[r²SCAN] NiSb2 on GaN(0001): interfacial energy γ = 1.61 J/m²
[r²SCAN+rVV10] Rh(111) deposited on O-terminated PdCoO2(0001) (delafossite structure): work of separation W_sep = 3.22 J/m², work of adhesion Wad (at most 2γ_metal) = 3.22 J/m², contact angle = 78 deg, interfacial distance = 1.98 Å
[r²SCAN] In_Ge at the NiGe(101)/Ge(111) interface, 0.9 × 10¹⁴ atoms per square centimeter (remark: the Fermi level reaches a band edge; an idealized interface; this method failed its lab check): electron Schottky barrier height shift, doped minus undoped = 0.04 eV
[r²SCAN+rVV10] Cu3Au(111) deposited on In2O3(11−20) (corundum structure) (remark: this method failed a lab check: a work of adhesion's change between two substrates): work of separation W_sep = 1.35 J/m², work of adhesion Wad (at most 2γ_metal) = 1.35 J/m², contact angle = 100 deg
[r²SCAN+rVV10] Fm-3m TaN(100) on I-42d CdGeAs2(101) (remark: this method failed a lab check: work of separation): work of separation W_sep = 0.97 J/m²
[HSE] In_Si substitutional impurity at the NiSi(001)∥Si(001) interface, 1.12 × 10¹⁴ atoms per square centimeter (remark: an idealized interface; the same calculation in r2SCAN failed its lab check): barrier height for electrons (ΦB,n) = 0.86 eV, p-type Schottky barrier height = 0.29 eV
[r²SCAN+rVV10] HfS2(0001) [P-3m1]/In2Si2O7(010) [C2/m] interface: work of separation W_sep = 0.48 J/m², shortest distance across the interface = 2.60 Å, interfacial dipole shift = -0.75 eV
[r²SCAN] AlN(0001) contacted by HfH2: interfacial energy γ = 2.11 J/m²
[r²SCAN+rVV10] TbHg(110) [Pm-3m]/Ca2Ga2O5(010) [Ima2] interface: shortest distance across the interface = 2.21 Å, interfacial dipole shift = 0.08 eV
[r²SCAN with HSE06 band edges] Zr2Si on ZnO(0001) (remark: this method failed its lab check): Schottky barrier to the conduction band = -0.39 eV, Schottky barrier to the valence band = 2.89 eV
[r²SCAN] ZrN on GaN(000-1): interfacial energy γ = 0.62 J/m²
[r²SCAN+rVV10] Co2Si(001) [Pnma]/K3OI(100) [Pm-3m] interface: shortest distance across the interface = 1.71 Å, interfacial dipole shift = 4.15 eV
[r²SCAN+rVV10] Nd(0001) [P6_3/mmc]/BaMoO4(101) [I4_1/a] interface: shortest distance across the interface = 2.23 Å, interfacial dipole shift = 1.69 eV
[r²SCAN with HSE06 band edges] ZnTe(110) contacted by La3In (remark: this method failed its lab check): Schottky barrier to the conduction band = 0.73 eV, Schottky barrier to the valence band = 1.23 eV
[r²SCAN+rVV10] CuZn(110)–1L SnSe interface: rigid work of separation = 0.967 J/m², interlayer distance = 2.583 Å, work function Φ of the contact = 4.799 eV, vacuum level change (sheet-covered minus bare surface) = -0.535 eV
[r²SCAN+rVV10] In2O3(110) [Ia-3]/K2S(110) [Fm-3m] interface: work of separation W_sep = 1.30 J/m², shortest distance across the interface = 2.45 Å, interfacial dipole shift = 1.51 eV
[r²SCAN] Si(100) contacted by TiSi2, with Sn segregated at the interface: interfacial energy γ = 1.58 J/m²
[a dielectric-dependent hybrid + spin-orbit coupling] junction between SrZrO3 and Ca0.5Pb0.5HfO3, pseudomorphic on SrZrO3(001): VBM of the first layer relative to the second layer = -1.380 eV, calculated band gap Eg of the first layer = 5.925 eV, calculated band gap Eg of the second layer = 4.421 eV
[r²SCAN with HSE06 band edges] 6H-SiC(0001) contacted by Mo2B (remark: this method failed its lab check): Schottky barrier to the conduction band = 0.89 eV, Schottky barrier to the valence band = 2.02 eV
[r²SCAN] Si(111) contacted by Ti5Si3, with Ba segregated at the interface: interfacial energy γ = 1.09 J/m²
[r²SCAN] ZnO(000-1) contacted by Sb: interfacial energy γ = 1.11 J/m²
[r²SCAN] InGaP2(001) contacted by YRh5: interfacial energy γ = -1.34 J/m²
[r²SCAN] crystalline Mo3WC4 on amorphous ZrO2 (remark: a learned potential made the glass; this method failed its lab check): effective work function = 4.312 eV
[r²SCAN+rVV10 with HSE06 band edges] Au(111) deposited on MgF2(110) (rutile structure): Schottky barrier to the conduction band = 3.73 eV
[r²SCAN+rVV10 with HSE06 band edges] FeNi3(111) [Pm-3m]/NiTiO3(0001) [R-3] Schottky contact (remark: this method failed a lab check: a barrier's change between two metals on one substrate): Schottky barrier to the conduction band = 1.17 eV, Schottky barrier to the valence band = 3.00 eV
[r²SCAN with HSE06 band edges] largely disordered Be3Al on amorphous HfSiO4 with 2 O/nm² between them (remark: a learned potential made the glass; doubtful): Schottky barrier to the valence band = 4.821 eV
[r²SCAN+rVV10] Pbam PbZrO3(100) on C2/m BiSe2(100): work of separation W_sep = 0.95 J/m², shortest distance across the interface = 2.26 Å, interfacial dipole shift = -1.97 eV
[r²SCAN+rVV10 with HSE06 band edges] Ni2Si(100) [Pnma]/GdNbO4(010) [C2/c] Schottky contact (remark: this method failed a lab check: a barrier's change between two metals on one substrate; 4f levels left out): Schottky barrier to the conduction band = 0.91 eV, Schottky barrier to the valence band = 4.28 eV
[r²SCAN+rVV10 with HSE06 band edges] WC(10-10) [P-6m2]/BaO(100) [Fm-3m] Schottky contact (remark: this method failed a lab check: a barrier's change between two metals on one substrate): Schottky barrier to the conduction band = 2.51 eV, Schottky barrier to the valence band = 0.71 eV
[r²SCAN+rVV10] LiBr(110) [Fm-3m]/Ca3VN3(001) [Cmcm] interface: work of separation W_sep = 0.69 J/m², shortest distance across the interface = 2.01 Å, interfacial dipole shift = 0.37 eV
[r²SCAN+rVV10] Ir(111) [Fm-3m]/Sr3SiO(100) [Pnma] interface (remark: this method failed a lab check: work of separation): work of separation W_sep = 2.28 J/m²
[r²SCAN+rVV10] NiSi(111) [Pnma]/KAgO(110) [I4/mmm] interface: shortest distance across the interface = 1.83 Å, interfacial dipole shift = 2.70 eV